IrPd3Cu4 [P4/mmm] was studied in r2SCAN+SOC, where its average volume per atom equals 13.2 Å³ per atom.
Within PBEsol, Rb₂HgZnF₆ [Fm3̄m] (remark: doubtful) is found to have a reciprocal of the direction-averaged inverse hole effective mass of 0.938 m_0.
AlBP₂ [P3m1] was studied in MS1, where its calculated smallest valence-to-conduction band gap at the same k-point equals 1.927 eV.
Within r2SCAN, InAlP₂ [P3m1] (under biaxial strain of -1.5% in the (0001) plane) is found to have a lowest Γ-point phonon frequency excluding acoustic modes (imaginary reported as negative) of 79.80 cm⁻¹, an average lattice thermal conductivity at 300 K of 46.05 W/m·K, a lattice thermal conductivity perpendicular to the c axis at 300 K of 51.99 W/m·K, a lattice thermal conductivity parallel to c (300 K) of 34.16 W/m·K and a directionally averaged lattice thermal conductivity at 300 K without isotope scattering of 46.23 W/m·K.
Within PBEsol, NbSi₅C₆ [P3m1] (remark: without LO-TO splitting) is found to have a highest-frequency Γ mode without LO–TO splitting of 870 cm⁻¹.
MgBi₂O₆ [P4₂/mnm] (under biaxial strain of -1% in the (001) plane) was studied in CAM-B3LYP, where its calculated smallest valence-to-conduction band gap at the same k-point equals 4.035 eV. Measurements on unstrained MgBi2O6 (P42/mnm) find an optical gap of 1.61 eV (diffuse reflectance).
Within HSE06+D3, Sc₂SSe₂ [R3̄m] is found to have a density ρ of 3.997 g/cm3, a ⟨dNN⟩ of 2.617 Å, a cell length a of 3.787 Å, a c of 28.09 Å and a ⟨dNN⟩ (Sc site, 6-fold coordination) of 2.667 Å.
LaSrMg₄ [F4̄3m] was studied in r2SCAN, where its average volume per atom equals 29.7 Å³ per atom.